formula & space group & case & functional & remark & result \\
\hline
Nb5Ru & Cmmm, No. 65 & - & r2SCAN & - & shear modulus 62 GPa; Young's modulus 168 GPa \\
Zn4Se3S & R3m, No. 160 & H_i & r2SCAN, against HSE06's band edges & - & defect's donor level, below the conduction-band bottom 0.93 eV; defect's deepest level, from the nearer band edge 0.93 eV; defect's acceptor level, above the valence-band top 1.54 eV; formation energy of interstitial H⁺ at the valence-band top 0.78 eV \\
Sr3Fe2O5 & Immm, No. 71 & - & r2SCAN & - & elongation of the equilibrium shape 1.01; flatness of the equilibrium shape 1.16; share of the equilibrium shape on its main form of face 39 %; mean surface energy of the equilibrium shape 0.85 J/m²; formation energy of a 5 nm particle -2.289 eV per atom; sphericity of the equilibrium shape 0.88 \\
orthorhombic Cu2ZnSiS4 & - & - & a learned potential, on slabs that it relaxed and DFT didn't & - & mean surface energy of the equilibrium shape, from slabs that a learned potential relaxed and DFT didn't 0.52 J/m²; share of the equilibrium shape on its main form of face, from slabs that a learned potential relaxed and DFT didn't 47 %; flatness of the equilibrium shape, from slabs that a learned potential relaxed and DFT didn't 1.44; elongation of the equilibrium shape, from slabs that a learned potential relaxed and DFT didn't 1.61; sphericity of the equilibrium shape, from slabs that a learned potential relaxed and DFT didn't 0.84 \\
Ba2Sc2O5 & Pbam & interstitial Br & r2SCAN & - & change of the cell's net moment with one Br atom added 1 μB \\
BiIn31N32 & Pm-3m, No. 221 & - & r2SCANh & - & volume 13 Å³ per atom \\
Ti4BeN2 (023) surface & Cmcm, No. 63 & - & PBEsol & - & work function 3.7 eV \\
CuCd2InS4 & I-42m, No. 121 & - & r2SCAN & - & density 4.75 g/cm³; energy above competing phases 11 meV/atom; cohesive energy 3.25 eV/atom \\
KLuMgSe3 & Cmcm, No. 63 & - & HSEsol & - & calculated least direct gap 3.31 eV; calculated band gap with spin-orbit coupling 3.13 eV; density 4.81 g/cm³; energy above competing phases 66 meV/atom \\
Mg2IrGe & P6_3/mmc, No. 194 & - & r2SCAN & - & net magnetic moment 0.0 μB per atom \\
CaLaCrTiO6 & Pc, No. 7 & - & r2SCAN+U & - & free energy of adsorbed OH 0.01 eV; overpotential of oxygen evolution 0.57 V; free energy of the step from OH to O 1.80 eV; distance from 1.6 eV of the free energy of the step from OH to O 0.20 eV \\
3R-NbS2 & R3m & - & r2SCAN+rVV10 & - & largest atomic moment 0.43 μB; magnetisation 0.00 T; lead of parallel spins over the best other order -8 meV per magnetic atom \\
Ag5Al & C2/m, No. 12 & - & r2SCAN & - & volume 17 Å³ per atom \\
Ag8Al3 (20-5) surface & C2/m, No. 12 & - & r2SCAN & - & surface energy 1.1 J/m² \\
ScMg3Au2 & Pmc21 & (001) surface & r2SCAN & - & surface energy 1.1 J/m² \\
Pt3BiSbSe2 & C2/m & - & r2SCAN & - & bulk modulus 79 GPa \\
TlLa3O6 & Ia-3, No. 206 & - & HSE06 & - & net magnetic moment 0.0 μB per atom \\
Hf7NbO16 & P1, No. 1 & - & r2SCAN0 & the magnetic order is undecided & net magnetic moment 0.0 μB per atom \\
InAlSe3 (11-20) surface & P6_1, No. 169 & - & r2SCAN & - & adsorption energy of whole H2 in r2SCAN -0.09 eV \\
Ag2SiTe3 (100) surface & Imm2, No. 44 & - & r2SCAN+rVV10 & - & surface energy 0.3 J/m² \\
CaLa2Zn8 & Immm & - & r2SCAN+rVV10 & - & density 6.17 g/cm³; energy above competing phases 43 meV/atom; cohesive energy 2.51 eV/atom; states at Fermi level 0.60 per eV per atom \\
Ni4GeSi3 (012) surface & P2_1/m, No. 11 & - & r2SCAN & on (012), nearest to Si & barrier to splitting adsorbed H2O in r2SCAN 0.37 eV; energy of H2O's fragments side by side in r2SCAN -2.10 eV; transition-state energy for splitting H2O in r2SCAN -0.164 eV \\
majindeite (Mg2Mo3O8) & - & - & r2SCAN+U & - & capacity on filling it with Li 57 mAh/g \\
In24GaAl7N32 & P1, No. 1 & - & r2SCANh & - & volume 14 Å³ per atom \\